DFT results

a-SiO2 surface at a coverage of 4.1 OH/nm², band of the Si-O stretch of O bonded to Hf and Si (one mode per cell) at the reacting site after the step O-H* + O-Hf(OMe)3* → (O)2Hf(OMe)2* + MeOH (earlier: Hf(OMe)4 monomer binds at O-H and loses OMe as MeOH), cell covering 1.5 square nanometres
functional: r2SCAN+rVV10
remark: one small patch, and a learned potential made the glass; the product may have lower forms
⟨d⟩ of the stretching bonds: 1.592 Å
bond-parallel Cartesian force constant k_∥ between the two bonded atoms: 29.6 eV/Å²